The etch step *Cu + *F → CuF(g) (the Cu is an adatom, and takes F from the terrace) on Cu(111) at a terrace loading of 1.1 F/nm² (surface area of 0.88 nm² per cell) was studied in RPBE//r2SCAN+rVV10 (remark: not checked against measurements), where its Ea equals 0.10 eV, its ETS − E_products(ads) equals 0.26 eV and its overall activation barrier including product desorption (maximum energy increase from any state to a subsequent one) equals 1.71 eV.

the reaction CH3NCH2* → CH3NCH* + H* on Ir(111) was studied in optB88-vdW//rev-vdW-DF2 (remark: the same calculation in rev-vdW-DF2 missed its lab check), where its activation barrier relative to the adsorbed reactant equals 0.68 eV and its Ea,app (from the gas-phase reactant) equals -1.23 eV.

Within PBE0-D3(BJ), gaseous P(OiPr)3 is found to have a shortest P-O distance, centre to ligand of 1.606 Å, a longest P-O bond length, centre to ligand of 1.643 Å, an intrinsic atomic orbital charge on the central P of 1.23 e and a Bader charge of the central P atom of 2.30 e.

the electron-attachment-induced fragmentation of vapor-phase FeF(CO)2 into Fe(CO)2⁻ and neutral F was studied in CCSD(T)//ωB97X-D3(BJ) (remark: not checked against measurements; a ground state's spin is unsure; spin-contaminated), where its Eth (thermochemical, 0 K) equals 4.06 eV.

Within r2SCAN+rVV10//PBE0-D3(BJ), the gas-phase reaction BH2Br → BBr + H2 (remark: not checked against measurements) is found to have a molar enthalpy of reaction at 298 K of 288.2 kJ/mol.

Within DFT-r2SCAN, polar orthorhombic (Pca21) ZrO2 with Y on 6.25% of the cation sites and compensating vacancies on 1.56% of the O sites (clamped to the polar phase's (001) plane at +3% biaxial strain, in its own lowest orientation, one quasi-random Zr30Y2O63 cell) (remark: not checked against measurements) is found to have a shortest axis of the pseudocubic unit cell of 5.006 Å, a middle pseudocubic lattice parameter of 5.240 Å and a longest cell edge in the pseudocubic setting of 5.454 Å.

Within scalar-relativistic r2SCAN, a free pair of neutral germanium and bismuth atoms (most stable electronic state found) is found to have a HOMO energy at 1.4 Å of -4.36 eV, a HOMO energy at 1.5 Å of -4.75 eV, a HOMO energy at 1.6 Å of -5.11 eV, a HOMO energy at 1.8 Å of -5.71 eV, a HOMO energy at 2 Å of -6.01 eV and a HOMO energy at 2.2 Å of -5.67 eV.

La2H5 (I4_1/amd, No. 141) (r2SCAN-relaxed structure) was studied in LAK, where its average Fermi velocity equals 4.44 ×10⁵ m/s.

*CHCHCHCHCHCHO → *CHCHCHCHCHCO + *H over Rh(111) was studied in harmonic transition-state theory on rev-vdW-DF2 (remark: this method missed its lab check on barriers), where its log10 of the rate constant of the forward reaction in s⁻¹ at 200 °C equals 10.7, its log10 of the rate constant of the forward reaction in s⁻¹ at 300 °C equals 11.1, its log10 of the rate constant of the forward reaction in s⁻¹ at 400 °C equals 11.5 and its base-10 logarithm of the per-site reverse rate constant in s⁻¹ at 300 °C and unit coverages equals 7.0.

Within r2SCAN+rVV10, coherently strained Mo on Ir(100) (2 ML thick) is found to have an E_vac − EF of 4.58 eV, a minimum first-layer–substrate Ir distance of 2.69 Å, a Bader charge per atom in the first layer of 0.56 e, a size of the outermost atomic layer's Hirshfeld spin moment, per atom of 0.00 Bohr magnetons and a surface-layer d-band centre with respect to the Fermi level of -0.16 eV.

interstitial H near the SiO2/GaN interfaces on both polar faces (depth 5.0 Å in GaN from interface 1 between Ga-face (0001) GaN and SiO2, coordinated by 1 N at q = +1, by 3 Ga at q = -1) was studied in DFT-HSE06 (remark: one site in one model; this method missed its lab check), where its isotropic 1H hyperfine parameter at the most spin-polarized atom in charge state 0 equals 1182.0 MHz.

Within r2SCAN+rVV10//rev-vdW-DF2, I2 adsorbed on the (111) facet of CoSi2 with Si as the terminating layer (remark: the same calculation in rev-vdW-DF2 missed its lab check; some starts fell apart, so it may be short-lived) is found to have an adsorption energy ΔE_ads (exothermic negative) of -1.20 eV and an energy of formation from HI(g) and H2(g) of -1.11 eV.

Within LC-ωPBE-D3(BJ)/SMD//B3LYP-D4 with no outer waters, the aqueous-phase complex formation step [FeF2(H2O)4]⁺ + F⁻ ⇄ [FeF3(H2O)3] + H2O (remark: the same calculation in ωB97M-V/SMD missed its lab check; the method's mean absolute error on like measurements is 8.8 log units) is found to have a log10 of the stability constant at 25 °C of 17.4.

Within binary-encounter-Bethe (BEB) theory on Hartree-Fock orbitals with an ωB97M-V threshold, gaseous CaF (name: calcium monofluoride) (remark: not checked against measurements) is found to have an electron-impact total ionization cross section (TICS) at 50 eV of 5.22 Å², an electron-impact total ionization cross section (TICS) at 70 eV of 5.00 Å², an electron-impact total ionization cross section (TICS) at 100 eV of 4.57 Å², an electron-impact total ionization cross section (TICS) at 200 eV of 3.46 Å², an electron-impact total ionization cross section (TICS) at 500 eV of 2.01 Å² and an electron-impact total ionization cross section (TICS) at 1000 eV of 1.22 Å².

Within harmonic transition-state theory on r2SCAN+rVV10//rev-vdW-DF2, the reaction Me-amd* → CH3NC(CH3)NCH2* + H* on Al-terminated θ-CuAl2(001) (Me-amd: N,N'-dimethylacetamidinate) (remark: the same calculation in rev-vdW-DF2 missed its lab check on barriers) is found to have a log10 of the rate constant of the forward reaction in s⁻¹ at 200 °C of 2.0, a log10 of the rate constant of the forward reaction in s⁻¹ at 300 °C of 3.7, a log10 of the rate constant of the forward reaction in s⁻¹ at 400 °C of 5.0 and a base-10 logarithm of the per-site reverse rate constant in s⁻¹ at 300 °C and unit coverages of 3.7.

Within transition-state theory on ωB97M-V//r2SCAN+rVV10, MoO2Cl2 adsorbed on a full inhibitor layer of bis(dimethylamino)dimethylsilane (bound by SiMe2(NMe2)2 + 2 H* → SiC4H13N* + C2H7N; 2.0 per nm²) on amorphous WO3 with 4.1 OH per nm² (a model of tungsten's native oxide) (1.46 nm² cell) (remark: not checked against measurements; one patch of a glass that a learned potential made; other bonds change too; with estimated vibrations) is found to have an Arrhenius Ea for molecular desorption at 400 °C of 0.88 eV, a log10 of the molecular desorption rate constant in s⁻¹ at 250 °C of 9.2, a log10 of the molecular desorption rate constant in s⁻¹ at 400 °C of 11.1 and a log10 of the molecular desorption rate constant in s⁻¹ at 550 °C of 12.3.